formula & method & remark & result \\
\hline
the reaction CCCHCHCHO* → CCCHCCHO* + H* on Cu(111) & harmonic transition-state theory on rev-vdW-DF2 & this method missed its lab check on barriers & log10 of the forward rate constant in s⁻¹ (200 °C) 2.7; log10 of the forward rate constant in s⁻¹ (300 °C) 4.4; log10 of the forward rate constant in s⁻¹ (400 °C) 5.6; log10 of the backward rate constant in s⁻¹ (300 °C, per site at unit coverages) 7.1 \\
reaction SiH3N(CH3)2* → N(CH3)2* + SiH3* on Ru/Si-terminated CsCl-type RuSi(110) & harmonic transition-state theory on rev-vdW-DF2 & this method missed its lab check on barriers; the saddle has no imaginary mode on a rigid slab; it probably has a faster way to split & log10 of the forward rate constant in s⁻¹ (200 °C) 2.0; log10 of the forward rate constant in s⁻¹ (300 °C) 4.0; log10 of the forward rate constant in s⁻¹ (400 °C) 5.4; log10 of the backward rate constant in s⁻¹ (300 °C, per site at unit coverages) 8.8; log10 of the reaction probability per collision from the gas (300 °C) 0.0 \\